| formula | space group | case | functional | remark | result |
|---|---|---|---|---|---|
| ZrVN₂ | P4/mmm, tetragonal | - | PBEsol | doubtful: two programs disagree under PBEsol | optical reflectivity at a wavelength of 589 nm 47.76 %; 589 nm extinction coefficient 2.035 |
| NbRh | Pmma, orthorhombic | (100) surface plane, 20.4-Å-thick slab | r2SCAN | - | workfunction 4.22 eV |
| Zr₄GeSi | P4/mcc, tetragonal | (101) surface plane, 8.3-Å-thick slab | r²SCAN+SOC | doubtful: it includes the strain energy of another functional's geometry | surface energy per unit area 2.03 J m⁻² |
| CoAg₃Cu₂ | P3m1, trigonal | (112̄0) surface plane, 4.1-Å-thick slab | r2SCAN | - | average nearest-neighbour interatomic distance 2.524 angstrom; distance between the top and bottom atomic planes of the slab 2.894 angstrom; shortest interatomic contact 2.083 angstrom |
| TiNb2Al2 | P4/mbm | neutral Ti vacancy, 30-atom cell | PBEsol | - | mean density of states in a window of roughly ±0.4 eV centred on EF 0.827 states/eV per atom |
| V9MoW | Cm | - | PET-OMat-S (machine-learned potential) | - | transverse wave speed cT in a polycrystalline solid 1.785 km s⁻¹; elastic-constant Debye temperature TD 251.5 K |
| MgPtGa₃ | I4mm, tetragonal | (100) surface plane, 7.6-Å-thick slab | HSE06 | doubtful | workfunction 3.72 eV |
| In₂GaAl₃Sb₆ | Pmm2, orthorhombic | neutral antimony-on-aluminum antisite (SbAl) (site 1 of 2), 48-atom simulation cell, with respect to the elemental phases | PBEsol | - | energy of formation 1.51 eV |
| Y₅C | R3̄m, rhombohedral | neutral carbon monovacancy (VC), 24-atom simulation cell | HSE06 | - | mean density of states in a window of roughly ±0.4 eV centred on EF 1.064 states/eV per atom |
| Hf₃ZrPd₂ | P4mm, tetragonal | (110) surface plane, 9.3-Å-thick slab | optB88-vdW | - | workfunction 3.51 eV |
| PbCO₂Cl | C2/m, monoclinic | (110) surface plane, 4.1-Å-thick slab | PBEsol | - | ionisation energy 6.76 eV |
| CaTiIr₂Ge | I4̄m2, tetragonal | neutral titanium-on-calcium antisite (TiCa), 25-atom simulation cell | optB88-vdW | - | mean density of states in a window of roughly ±0.4 eV centred on EF 0.689 states/eV per atom |
| YPt₂Pd₃ | R3̄m, rhombohedral | - | HSE06 | - | mean density of states in a window of roughly ±0.4 eV centred on EF 0.427 states/eV per atom |
| Hf₂TiVTe₈ | C2/m, monoclinic | - | rev-vdW-DF2 | - | formation energy from the elements -0.65 eV per atom |
| BaPt₂As | I4̄2d, tetragonal | - | r2SCAN | - | formation energy from the elements -0.91 eV per atom |
| MgCd₂ZnSe₄ | Pm, monoclinic | neutral zinc-on-magnesium antisite (ZnMg), 32-atom simulation cell, with respect to the elemental phases | BLYP+D3(BJ) | doubtful: it includes the strain energy of another functional's geometry | energy of formation 1.67 eV |
| PtAu5Cu6 | Immm | (001) surface, 17.7 Å film | PBEsol | - | workfunction 4.98 eV |
| YAuCuSi₂ | - | thin film exposing the (100) face, ~10 Å thick | PBEsol | - | calculated bandgap energy 0.00 eV |
| Co2AgCu | R-3m | - | PBEsol+DMFT | - | largest long-lived d-shell local moment in the paramagnetic state 1.304 Bohr magnetons; largest instantaneous d-shell magnetic moment 1.761 Bohr magnetons; quasiparticle mass renormalization 4.194 |
| La₄Sc | - | thin film exposing the (110) face, parent-cubic {100} orientation, with a thickness of about 8 Å | vdW-DF3-opt2 | - | mean density of states in a window of roughly ±0.2 eV centred on EF 1.783 states/eV per atom |
| Ca₂RhF₈ | C2/m, monoclinic | (001) surface plane, 4.2-Å-thick slab | PBEsol | - | mean density of states in a window of roughly ±0.2 eV centred on EF 0.556 states/eV per atom; spin polarisation of the electronic states near the Fermi level -99.41 %; largest atomic spin magnetic moment 0.582 Bohr magnetons |
| VSn₃S₈ | R3̄m, rhombohedral | tellurium at the sulfur position (Te_S) (next to 3 Sn), site fraction 1/16 | r2SCAN | - | mean density of states in a window of roughly ±0.4 eV centred on EF 0.381 states/eV per atom; spin polarisation of the electronic states near the Fermi level 54.82 %; net spin magnetisation per cell 2.004 Bohr magnetons; largest atomic spin magnetic moment 1.451 Bohr magnetons |
| scandium monogermanide | Pnma, orthorhombic | - | PBEsol | - | mean density of states in a window of roughly ±0.2 eV centred on EF 0.462 states/eV per atom |
| Mo₂Ni | I4/mcm, tetragonal | (101) surface plane, 7.4-Å-thick slab | PBEsol | - | mean density of states in a window of roughly ±0.2 eV centred on EF 1.159 states/eV per atom |
| Cs₂Pt₃Te₄ | Fmmm, orthorhombic | (110) surface plane, 9.0-Å-thick slab | SOGGA | - | workfunction 4.07 eV |
| MnFeAl | P4/nmm | (100) surface, 11.2 Å film | PBEsol+DMFT | - | largest long-lived d-shell local moment in the paramagnetic state 3.370 Bohr magnetons; largest instantaneous d-shell magnetic moment 3.552 Bohr magnetons |
| La₂Cu₃Ga | Fmmm, orthorhombic | neutral lanthanum-on-copper antisite (LaCu) (site 1 of 2), 36-atom simulation cell | HSE06 | - | mean density of states in a window of roughly ±0.4 eV centred on EF 0.641 states/eV per atom |
| GaAl₂B₂P₅ | Imm2, orthorhombic | - | PBEsol | - | volume 16.4 Å³ per atom |
| LaCuPdSb₂ | P4/nmm, tetragonal | neutral antimony monovacancy (VSb) (4-fold site), 40-atom simulation cell, with respect to the elemental phases | r²SCAN+D3(BJ) | - | energy of formation 0.74 eV |
| CaCuZnAl | R3m, rhombohedral | - | PBEsol | without LO-TO splitting | highest Γ-point phonon frequency 328 cm^-1 |
| Cu₃Al | I4/mmm, tetragonal | palladium at the copper position (PdCu) (site 2 of 2), 4.17% Pd doping | r2SCAN | - | mean density of states in a window of roughly ±0.4 eV centred on EF 0.277 states/eV per atom |
| In₅Ge | Cmmm, orthorhombic | (010) surface plane, 8.2-Å-thick slab | HSE06 | doubtful | workfunction 3.92 eV |